Simulation summary

Within DFT-HSE06, Ca3InBi2N (Immm) is found to have a theoretical band gap Eg of 0.00 eV.

Within r2SCAN+rVV10, ZnSb2Te (R3m) is found to have a ΔHf of -0.18 eV per atom.